DFT (r2SCAN) predicts that a Zn atom (bonded to 5 O; to 4 O without the defect; 2.99 Å from the defect) at an O vacancy with one H 4.2 Å away (charge -1; as H on metal; the missing O was bonded to 2 In and 2 Zn; the metals nearest to the vacant site are In at 1.6 Å, Zn at 2.0 Å, Zn at 2.5 Å, In at 3.1 Å and Zn at 3.3 Å) in amorphous In-Zn mixed oxide with a molar In-to-Zn ratio of 1:2 (remark: such values missed their lab check; a learned potential made the glass; it may ionize in a larger cell; metals trap two of the electrons, and in HSE06 such forms are almost never as stable as charge +1) has a C_Q (e²qQ/h) of ⁶⁷Zn of 23.4 MHz and an electric field gradient asymmetry parameter of 0.11.

DFT (r2SCAN) predicts that a Zn atom (neighbours O at 1.90, 1.95 and 2.08 Å; H at 1.61 Å; nearest metal In at 3.21 Å; 1.61 Å from the defect) at interstitial H (charge -1; as H on metal; nearest metals Zn at 1.6 Å, Ga at 1.8 Å, Zn at 2.9 Å, Ga at 3.0 Å and Ga at 3.3 Å) in amorphous multicomponent oxide with In, Ga and Zn cations in a mole ratio of 1:1:2 (remark: such values missed their lab check; a learned potential made the glass; usually not the lowest form at this charge; includes a lasting rearrangement of the glass) has a C_Q (e²qQ/h) of ⁶⁷Zn of 19.0 MHz and an electric field gradient asymmetry parameter of 0.78.